DFT results

| formula | symmetry | case | method | remark | ⁷³Ge quadrupolar coupling constant [MHz] | net unpaired spin inside the atomic Voronoi polyhedron [electrons] |
|---|---|---|---|---|---|---|
| rutile GeO2 | P42/mnm | complex of As replacing Ge and the O vacancy, charge 0, spin 1/2, about Cs symmetry, nucleus: Ge with 5 O at 1.87 to 1.96 Å, with the most spin | DD-PBE0 on HSE06 geometries | this charge is never the stable one | 28.7 | 0.403 |
| hexagonal La2O3 | P-3m1 | Ge on La's site next to Si on La's site, charge -1, spin 1/2, about C1 symmetry, nucleus: Ge with 2 O at 1.91 to 1.95 Å, part of the defect and with the most spin | r2SCAN on HSE06 geometries | this charge is never the stable one | -49.3 | 0.503 |
| α-Al2O3 | - | complex of Ge replacing Al and Mg replacing Al, charge +1, spin 1/2, about C1 symmetry, nucleus: Ge with 6 O at 1.86 to 1.95 Å, part of the defect, 4.0 Å from the atom with the most spin | PBEsol on HSE06 geometries | HSE06, which gave the structure, may spread the hole too far | -5.02 | 0.000 |
| C | Fd-3m | Ge on C's site next to Mg on C's site, charge +1, spin 1/2, about Cs symmetry, nucleus: Ge with 4 C at 1.85 to 2.35 Å and 1 Mg at 2.25 Å, part of the defect, 2.45 Å from the atom with the most spin | PBEsol on HSE06 geometries | - | -57.5 | 0.007 |
| wurtzite AlN | - | complex of C replacing N and Ge replacing Al, charge -1, spin 1/2, about Cs symmetry, nucleus: Ge with 1 C at 1.91 Å and 3 N at 2.02 to 2.05 Å, part of the defect and with the most spin | r2SCAN on HSE06 geometries | this charge is never the stable one | 89.6 | 0.282 |